When the (010) surface plane of TaNbAsP (space group Imm2, no. 44) (3.4 Å film) is calculated with vdW-DF-cx, the ionization potential is 5.0 eV.